crystal, symmetry, functional, average volume per atom [Å³/atom]
Cs2LiBiF6, #225, r²SCAN, 17.6